- hafnia (#29), point defect N_O, on the O site with 3 Hf neighbours at a mean 2.10 Å, net spin 0 μB at charge +3 and 1 μB at charge +2: DD-r2SCAN (remark: it has rearranged away from the named sites) mass-weighted displacement ΔQ between the charge states (+3/+2) 5.33 amu^½ Å, largest displacement of an atom between the charge states (+3/+2) 0.64 Å
- zinc-blende silicon carbide, point defect F_C, net spin 1 μB at charge +2 and 0 μB at charge +1: HISS mass-weighted displacement ΔQ between the charge states (+2/+1) 4.55 amu^½ Å, largest displacement of an atom between the charge states (+2/+1) 0.73 Å
- beta-silicon nitride, Mg_Si–Hf_Si pair, net spin 0 μB at charge 0 and 1 μB at charge -1: DFT (r2SCAN) mass-weighted displacement ΔQ between the charge states (0/-1) 4.34 amu^½ Å, largest displacement of an atom between the charge states (0/-1) 0.85 Å
- zircon (ZrSiO4), point defect Va_Si, net spin 0 μB at charge -2 and 1 μB at charge -3, in a metastable form at charge -2: HISS (remark: one charge is never the lowest (negative U)) mass-weighted displacement ΔQ between the charge states (-2/-3) 6.40 amu^½ Å, largest displacement of an atom between the charge states (-2/-3) 1.20 Å
- monoclinic zirconium dioxide (#14), point defect C_O, on the O site with 4 Zr neighbours at a mean 2.21 Å, net spin 0 μB at charge 0 and 1 μB at charge -1, in a metastable form at charge 0: HISS (remark: one charge is never the lowest (negative U)) mass-weighted displacement ΔQ between the charge states (0/-1) 5.98 amu^½ Å, largest displacement of an atom between the charge states (0/-1) 0.96 Å
- beta-gallium(III) oxide (#12), Va_Ga–N_O pair, on the Ga site with 4 O neighbours at a mean 1.84 Å and the O site with 3 Ga neighbours at a mean 1.87 Å, net spin 1 μB at charge +1 and 2 μB at charge 0, in a metastable form at charge +1: HISS (remark: it has rearranged away from the named sites; the same atoms are lower as another defect; one charge is never the lowest (negative U)) mass-weighted displacement ΔQ between the charge states (+1/0) 5.69 amu^½ Å, largest displacement of an atom between the charge states (+1/0) 0.85 Å
- interstitial H in the near-interface region of the HfO2/In-terminated InP(001) system, 4.5 Å into the InP from interface 2, the lower cation-terminated (001) face of InP against HfO2, bonded to 1 H at charge +1, bonded to 1 In at charge -1: hybrid DFT (HSE06) (remark: one site in one model; one charge is only metastable; the defect moves or rebonds away from this site; its depth differs with its charge; this method missed its lab check; includes rebonding) mass-weighted displacement ΔQ between the charge states (+1/-1) 15.1 amu^½ Å
- an O vacancy near the interface of nitrided SiO2 on Si(001), 2.7 Å into the amorphous SiO2 from interface 1, at a site bonded to 2 Si: hybrid DFT (HSE06) (remark: one site in one model; one charge is only metastable; this method missed its lab check; includes rebonding) mass-weighted displacement ΔQ between the charge states (+2/0) 7.3 amu^½ Å